Calculated properties

CH$_{3}$C(CH$_{2}$)(CH$_{3}$)NH$_{2}$/Pt(111)
functional: rev-vdW-DF2
remark: this method missed its lab check
formation energy taking CH$_{4}$(g), NH$_{3}$(g) and H$_{2}$(g) as reference states: 1.43 eV

Ru(CH3NC(CH3)NCH2)(Me-amd) adsorbed on Al/Ru-terminated RuAl(110), Me-amd: N,N'-dimethylacetamidinate
functional: rev-vdW-DF2
remark: this method missed its lab check
E$_{f}$ (vs. Ru(s), CH$_{4}$(g), NH$_{3}$(g), H$_{2}$(g)): 6.76 eV

interstitial O near the interface of SiO2 on the polar faces of 4H-SiC, 0.6 Å into the amorphous SiO2 from interface 2, the C face, (000-1), of 4H-SiC against SiO2, bonded to 2 Si at charge 0, bonded to 2 Si at charge -2, Fermi level at the VBM of 4H-SiC, against O2 molecules
functional: HISS
remark: one site in one model; includes a wider rearrangement of the stack; its rebonding leaves an atom further out short of a bond; the defect moves or rebonds away from this site; not checked against measurements
defect formation energy E$_{f}$ for q = -1: 0.87 eV

Ga-site vacancy close to the interface of SiO$_{2}$ on the polar GaN faces, d = 3.3 Å into GaN from interface 1, the (0001) (Ga-polar) face of GaN against SiO$_{2}$, 4-fold N coordination, Fermi level at the GaN valence-band maximum, vs. α-Ga
functional: HSE06
remark: one site in one model; a broken-symmetry spin state; a hybrid's energy for a metal is a doubtful reference; not checked against measurements
defect formation energy E$_{f}$ for q = +1: 6.90 eV